When BeCdGe2As4 in I-4, tetragonal is calculated with DFT (LDA), the calculated direct band gap is 0.259 eV.

We ran hybrid DFT (HSE06) on ordered BaAl0.5Ga1.5O4 in P1, triclinic and found that its K0 is 77 GPa.